DFT results

compound  symmetry  system  method  remark  result
the gas-phase dissociative ionization e⁻ + ZnCl(OH) → Zn(OH) + Cl⁺ + 2 e⁻  -  -  B2GP-PLYP-D3(BJ)//ωB97X-D3(BJ)  not checked against measurements  thermodynamic energy threshold E_thr at 0 K 17.29 eV
CH₃CCH₃(ads) → CH₃CCH₂(ads) + H(ads) on C54-TiSi₂(131) (Si/Ti termination, a < b < c)  -  -  rev-vdW-DF2  this method missed its lab check  E_a from the adsorbed reactant 0.55 eV
gaseous GeBrI  -  name: bromoiodogermylene  B2GP-PLYP-D3(BJ)//ωB97X-D3(BJ)  -  vertical ionization energy 9.30 eV
3C-SiC  F-43m  interstitial N, 3C polytype, charge +2, spin 1/2, about C2v symmetry, nucleus: Si with 3 C at 1.83 to 1.86 Å and 1 N at 1.85 Å, 1.85 Å from the atom with the most spin, mean of 2 alike  DD-PBE0 on HSE06 geometries  the isotropic part lacks core polarization  A_iso(²⁹Si) 9.16 MHz; anisotropic ²⁹Si hyperfine constant b (A∥ = a + 2b) -0.26 MHz
W(NtBu)2(NMe2)2 adsorbed on Si(111), with one H on each top Si atom  -  undissociated, 0.65 molecules/nm²  r2SCAN+rVV10  not checked against measurements  electronic adsorption energy ΔE_ads, exothermic negative -0.57 eV
P42/nmc-phase ZrO₂ with 6.25% Y and 3.12% Ti cation substitution, compensated by vacancies on 1.56% of the O sites  -  fully relaxed, single Zr₂₉Y₂TiO₆₃ SQS  HSE06  the same calculation in r2SCAN+rVV10 missed its lab check  ε_r^S (static, mean) 39.1; lowest eigenvalue of the clamped static dielectric tensor 21.4; second-largest principal static permittivity at constant strain 44.8; maximum principal value of the clamped static dielectric tensor (constant strain) 51.1
gas-phase ion-pair formation e⁻ + Se(NEtMe)(OH) → Se(NEtMe)⁺ + OH⁻ + e⁻  -  -  r2SCAN-D4//ωB97X-D3(BJ)  not checked against measurements  thermodynamic energy threshold E_thr at 0 K 8.45 eV
uncharged aqueous species [TaF₃(OH)₂(H₂O)]  -  singlet with an octahedral ligand arrangement  ωB97M-V/SMD//B3LYP-D4 with no outer waters  -  min. Ta-F Wiberg bond order (WBO) 0.64; max. WBI(Ta–F) 0.74; lowest Wiberg index between tantalum and a hydroxo ligand 0.91; WBI_max(Ta–OH) 1.06; Ta–OH2 Wiberg bond index 0.35
gas-phase dissociative ionization e⁻ + InH(OEt) → In(OEt) + H⁺ + 2 e⁻  -  -  CCSD(T)//ωB97X-D3(BJ)  not checked against measurements  thermodynamic energy threshold E_thr at 0 K 14.42 eV
bare Ru(0001)  -  reaction Ru(EtCp)(dmpd) → C14H19Ru* + H* (by C-H scission; Ru(EtCp)(dmpd) = (2,4-dimethylpentadienyl)(ethylcyclopentadienyl)ruthenium) at a full inhibitor layer of aniline (bound by aniline → C6H6N* + ½ H2; 1.9 per nm²), less one molecule per cell,, 1.57 nm² cell  optB88-vdW//r2SCAN+rVV10  not checked against measurements  ΔE‡ relative to the separated reactants -0.93 eV; E_a from the adsorbed state 0.20 eV; TS energy on the inhibited surface relative to that on the uninhibited surface, each at its best site 0.12 eV; reaction energy before product desorption, relative to the separated reactants -1.74 eV
HF on GaN(0001) where each top Ga atom carries either OH (three in four) or H₂O (one in four)  -  undissociated, 0.95 molecules/nm²  RPBE-D3//r2SCAN+rVV10  not checked against measurements; the slab has an unscreened polarization field; the surface is metastable, as it has a lower form  electronic adsorption energy ΔE_ads, exothermic negative -0.71 eV
neutral O atom interacting with a neutral La atom in vacuum  -  putative electronic ground state  scalar-relativistic r2SCAN  -  HOMO level at 1.2 Å separation -2.48 eV; HOMO level at 1.3 Å separation -2.57 eV; HOMO level at 1.4 Å separation -2.69 eV; HOMO level at 1.5 Å separation -2.83 eV
amorphous Ga-Zn oxide (Ga:Zn = 1:1)  -  O atom (bonded to 1 Ga and 3 Zn; 3.55 Å from the defect) at an O vacancy (charge 0; the missing O was bonded to 1 Ga and 3 Zn; nearest metals Zn at 1.5 Å, Ga at 1.7 Å, Zn at 1.8 Å, Zn at 2.5 Å and Ga at 3.3 Å)  r2SCAN  not checked against measurements; a learned potential made the glass; with the core hole its sign may differ  ΔE_B(O 1s, initial state) with respect to the pristine-film O average 0.34 eV; change in the atom's initial-state O 1s binding energy on introducing the defect -0.12 eV
the gas-phase dissociative electron attachment e⁻ + Mg(NH2)(OiPr) → Mg(OiPr)⁻ + NH2  -  -  ωB97M-V//ωB97X-D3(BJ)  not checked against measurements  thermodynamic energy threshold E_thr at 0 K 2.32 eV
gas-phase dissociative electron attachment e⁻ + Hdmap → (CH3)2NCH2C(CH3)OH⁻ + H  -  parent molecule: 1-dimethylamino-2-propanol  PBE0-D3(BJ)//ωB97X-D3(BJ)  not checked against measurements  thermodynamic energy threshold E_thr at 0 K 3.93 eV
the reaction Cu(iPr-amd)* + O* → Cu* + CH3CH(CH3)NC(CH3)(O)NCH(CH3)CH3* on Cu(111)  -  iPr-amd: N,N'-diisopropylacetamidinate  optB88-vdW//rev-vdW-DF2  the same calculation in rev-vdW-DF2 missed its lab check  ΔE‡ from the separately adsorbed reactants 1.66 eV
gaseous Zr(NMe2)2(OH)  -  name: bis(dimethylamido)(hydroxo)zirconium  ωB97M-V//ωB97X-D3(BJ)  not checked against measurements  vertical ionization energy 5.59 eV; adiabatic ionisation potential (AIP) 5.49 eV; vertical first electron affinity 0.00 eV; adiabatic EA 0.15 eV; vertical electron detachment energy of the anion 0.36 eV
the reaction B2* → 2 B* on Si-terminated CoSi2(111)  -  -  r2SCAN+rVV10//rev-vdW-DF2  the same calculation in rev-vdW-DF2 missed its lab check; the saddle has no imaginary mode on a rigid slab; the barrier may be too low, as DFT didn't follow the whole path  E_a from the adsorbed reactant 1.95 eV
diffusion of carbon atoms through the body-centred cubic tungsten lattice  -  -  r2SCAN  this method missed its lab check  energy of substitutional C relative to the lowest-energy C configuration there 1.44 eV; energy of C in the interstitial position above its ground-state configuration there 0.00 eV
monoclinic hafnium(IV) oxide  -  S dopant on an O site complexed with the O self-interstitial (S_O–Oᵢ), -2 charge state, on the oxygen site with 3 hafnium neighbors between 2.04 and 2.14 Å  r2SCAN  such values missed their lab check  initial-state O 1s core-level binding energy shift relative to the pristine crystal for an atom 3.3 Å from the defect center -0.61 eV; O 1s binding energy shift from the defect-free crystal in the initial-state approximation, for one atom 3.4 Å from the defect centre (lower value of 2 site types at this distance) -0.56 eV; initial-state O 1s core-level binding energy shift relative to the pristine crystal for an atom 3.4 Å from the defect center (higher value of 2 inequivalent site types at that distance) -0.30 eV; initial-state O 1s core-level binding energy shift relative to the pristine crystal for an atom 3.8 Å from the defect center -0.49 eV; initial-state O 1s core-level binding energy shift relative to the pristine crystal for an atom 3.9 Å from the defect center -0.47 eV; initial-state O 1s core-level binding energy shift relative to the pristine crystal for an atom 5.7 Å from the defect center -0.63 eV
cleavage of one H atom from adsorbed CH₂CCHC(CH₂)O to form CH₂C(O)CHCCH* and H* on the Sc/Si termination of ScSi(010) (axes chosen so that c < a < b)  -  -  optB88-vdW//rev-vdW-DF2  not checked against measurements  reaction energy at infinite separation of the adsorbed species 0.06 eV
the reaction Ti(N(CH3)2)2Cl2* + AlI3* → Ti(N(CH3)2)2Cl* + AlClI3* on Al-terminated Al3Ti(110)  -  -  harmonic transition-state theory on optB88-vdW//rev-vdW-DF2  the same calculation in rev-vdW-DF2 missed its lab check on barriers; a bond is so stretched that an adsorbate may be little more than its pieces; the program warned about an electronic state; only an estimate, as no saddle converged; further bonds break past the saddle  log10 of the reverse rate coefficient in s⁻¹ per surface site at 300 °C, for unit coverages of the reacting species 6.7
solid Si2I6  -  molecular crystal, space group R-3, 1 formula unit per primitive cell  rev-vdW-DF2  this method missed its lab check on differences between like compounds; probably too high, as the crystal has no thermal expansion or disorder  entropy of sublimation at 298 K and 1 bar 196 J/(mol K)
a-Si₃N₄ with 4.3 NH₂/nm² and 4.3 NH/nm²  -  reaction Mo(CO)6 → Mo(CO)5* + CO at a full inhibitor layer of pivalic acid (bound by tBuCOOH + NH2* → C5H9O2* + NH3; 3.4 per nm²), less one molecule per cell,, 1.16 nm² surface unit cell, gas-phase pressure of 10 Pa  transition-state theory on ωB97M-V//r2SCAN+rVV10  not checked against measurements; its edge-sharing tetrahedra may be unusually reactive; one patch of a glass that a learned potential made; the slab has a lower form; with estimated vibrations  log10[k(250 °C)/s⁻¹] for the adsorbed precursor state reacting -2.6